1. ErSiS (space group P3m1): r²SCAN (remark: 4f moments left out) net magnetization 0.00 μ_B/atom
2. RuSb2As2 (space group P21/c): r2SCAN+rVV10 net magnetization 0.00 μ_B/atom
3. Li4YMgP3 (space group R3m): r2SCAN+rVV10 net magnetization 0.00 μ_B/atom
4. Sr2CaHgHf2ZrTiO12 (space group P1): r²SCAN net magnetization 0.00 μ_B/atom
5. Zr3AlC3 (space group P63/mmc): r²SCAN net magnetization 0.00 μ_B/atom
6. Ba3PbMn3O10 (space group Cmc21): r²SCAN net magnetization 0.00 μ_B/atom
7. Mo2O5 (space group Pmmn): r2SCAN+U net magnetization 0.00 μ_B/atom
8. Mg3N2 (space group I4/mmm): r²SCAN net magnetization 0.00 μ_B/atom
9. Cs4FeRuO6 (space group C2): r2SCAN+U (remark: the magnetic order is undecided) net magnetization 0.33 μ_B/atom
10. ZnIn2SnP4 (space group P-42m): r2SCAN+rVV10 net magnetization 0.00 μ_B/atom
11. CuPSe (space group Pnma): r²SCAN net magnetization 0.00 μ_B/atom
12. Mg2FeH6 (space group Fm-3m): r²SCAN net magnetization 0.00 μ_B/atom
13. Sr6TeO6F6 (space group R-3): r²SCAN net magnetization 0.00 μ_B/atom
14. ScCoGe (space group P-62m): r²SCAN (remark: the magnetic order is undecided) net magnetization 0.12 μ_B/atom
15. Hf2(CN2)F6 (space group Cmmm): r2SCANh net magnetization 0.00 μ_B/atom
16. PbMg(TeO3)2 (space group P212121): r²SCAN net magnetization 0.00 μ_B/atom
17. Cu7MgGe8O24 (space group P2/m): GGA-PBEsol net magnetization 0.03 μ_B/atom
18. Hf2SnB (space group P63/mmc): r²SCAN net magnetization 0.00 μ_B/atom
19. K6Mg3As4S14 (space group I213): HSE net magnetization 0.00 μ_B/atom
20. Ni2W(CN)8 (space group I4/mcm): r²SCAN net magnetization 0.00 μ_B/atom
21. ZrW2O8 (space group C2/m): r²SCAN net magnetization 0.00 μ_B/atom
22. La6O8(O2) (space group P-31m): r²SCAN net magnetization 0.00 μ_B/atom
23. Ruddlesden–Popper BaLa2In2O7: HSE net magnetization 0.00 μ_B/atom
24. TeSeO4 (space group Ima2): HSE net magnetization 0.00 μ_B/atom
25. Te2SO7 (space group Pmn21): r2SCAN+D4 net magnetization 0.00 μ_B/atom
26. Li15Al2N2 (space group P3m1): r²SCAN net magnetization 0.00 μ_B/atom
27. HfNb5InSb (space group Pmm2): GGA-PBEsol net magnetization 0.00 μ_B/atom
28. Na3IrB (space group P4/nmm): r²SCAN net magnetization 0.00 μ_B/atom
29. CdGeS (space group Imm2): r2SCAN+rVV10 net magnetization 0.00 μ_B/atom
30. VSi(PO4)2 (space group Pccn): r2SCAN+U net magnetization 0.00 μ_B/atom
31. Co2Ni3Ag7Al4Ge2 (space group P4/mmm): r²SCAN (remark: the magnetic order is undecided) net magnetization 0.09 μ_B/atom
32. MoZn2 (space group P63/mmc): r²SCAN net magnetization 0.00 μ_B/atom